Calculations on Sr2Ir2Ga [C2/c] with r2SCAN yield an Ir NQCC (absolute value) of 493 MHz and a highest Ir NQR frequency of 252 MHz.

Calculations on monoclinic LiSbS2 [C2/c] with r2SCAN yield a root-mean-square displacement of Li along one axis at 0 K of 0.128 angstrom, a root-mean-square displacement of Sb along one axis at 0 K of 0.044 angstrom and a root-mean-square displacement of S along one axis at 0 K of 0.063 angstrom.

Calculations on Sc on Zn's site in ZnInAlO4 [Cmcm] (in the growth that favours it most) with r2SCAN with HSE06 band edges (remark: further charges may be stable) yield a defect formation energy at mid-gap of -0.19 eV.

With r2SCAN, we obtain for orthorhombic LuNpON [Pmma] a shortest Lu–O distance of 2.17 angstrom, a shortest Lu–N distance of 2.22 angstrom and a shortest Np–N distance of 2.36 angstrom.